compound  case  functional  remark  result
clean Ru(10-10)  reaction MoO2Cl2 → MoO2Cl* + Cl* at a full inhibitor layer of (dimethylamino)trimethylsilane (bound by SiMe3(NMe2) → SiC5H14N* + ½ H2; 2.2 per nm²), less one molecule per cell,, supercell area 0.92 nm², p_gas = 10 Pa  transition-state theory on optB88-vdW//r2SCAN+rVV10  not checked against measurements; its electronic state is in doubt; r2SCAN+rVV10's magnetism here may be an artefact; the product can fall back, so it assumes a further step that takes 1 s; with estimated vibrations  lg(r_net / s⁻¹) per site, competing pathways excluded, T = 250 °C 4.1; lg(r_net / s⁻¹) per site, competing pathways excluded, T = 400 °C 3.6; lg(r_net / s⁻¹) per site, competing pathways excluded, T = 550 °C 3.1
hydroxylated monoclinic HfO2(-111) surface with 2.3 terminal and 2.3 bridging OH groups per nm²  reaction [C4H9S]* + MoO2Cl2 → Cl* + [C4H9S]MoO2Cl* at a full inhibitor layer of butanethiol (bound by BuSH + OH* → C4H9S* + H2O; 3.8 per nm²), less one molecule per cell,, 1.31 nm² surface unit cell  rev-vdW-DF2//r2SCAN+rVV10  not checked against measurements; from a constrained structure, not a true saddle  apparent barrier (transition state vs. separated reactants) -0.82 eV; E_TS − E_IS, with the adsorbed state as initial state (IS) 0.85 eV
(101) surface of α-cristobalite SiO2 with 4.9 single Si-OH groups per nm²  reaction O-[C3H9Si]* + HfCl4 → O-HfCl3* + [C3H9Si]Cl at a full inhibitor layer of (dimethylamino)trimethylsilane (bound by SiMe3(NMe2) + H* → SiC3H9* + C2H7N; 2.5 per nm²), less one molecule per cell,, 1.63 nm² surface unit cell  r2SCAN+rVV10  -  transition-state Si–Cl distance (reacting atoms) 2.64 angstrom; transition-state Hf–O distance (reacting atoms) 2.20 angstrom; transition-state Si–O distance (reacting atoms) 2.38 angstrom; transition-state Hf–Cl distance (reacting atoms) 2.42 angstrom
clean TiN(100)  reaction AlHMe2 → C2H6Al* + H* (by C-H scission, on the surface's metal atoms; AlHMe2 = hydridodimethylaluminium) at a full inhibitor layer of butanethiol (bound by BuSH → C4H9S* + ½ H2; 5.6 per nm²), less one molecule per cell,, 1.78 nm² surface unit cell  optB88-vdW//r2SCAN+rVV10  not checked against measurements; from a constrained structure, not a true saddle; the inhibitors move aside, over an unknown barrier; the reference layer relaxed to a lower form  apparent barrier (transition state vs. separated reactants) 0.22 eV; E_TS − E_IS, with the adsorbed state as initial state (IS) 1.31 eV; shift of the transition-state energy by the inhibitor, inhibited less uninhibited surface, each at its best site 0.69 eV